{"compound": "Cd2CsBO3Cl2", "space_group": "R32, rhombohedral", "method": "r2SCANh", "mean atomic volume [Å^3/atom]": 27.0}
{"compound": "Ti2HfSe", "space_group": "Cmcm, orthorhombic", "method": "DFT (r2SCAN)", "mean atomic volume [Å^3/atom]": 17.4}
{"compound": "Co6Hf3B3SiGe2", "space_group": "Fmm2, orthorhombic", "method": "hybrid DFT (HSE06)", "mean atomic volume [Å^3/atom]": 11.8}
{"compound": "AlSrBa2O", "space_group": "P4/mmm, tetragonal", "method": "HISS", "mean atomic volume [Å^3/atom]": 31.0}
{"compound": "MoWTa3", "space_group": "C2/m, monoclinic", "method": "DFT (r2SCAN)", "mean atomic volume [Å^3/atom]": 17.0}
{"compound": "Ir2TiHfY4Si4", "space_group": "I-42m, tetragonal", "method": "DFT-PBEsol", "mean atomic volume [Å^3/atom]": 19.2}
{"compound": "CdGePAs", "space_group": "I2_12_12_1, orthorhombic", "method": "PET-OMAD-S (machine-learned potential)", "mean atomic volume [Å^3/atom]": 23.5}
{"compound": "Al3Ga2P5", "space_group": "R3m, rhombohedral", "method": "DFT (r2SCAN)", "mean atomic volume [Å^3/atom]": 20.4}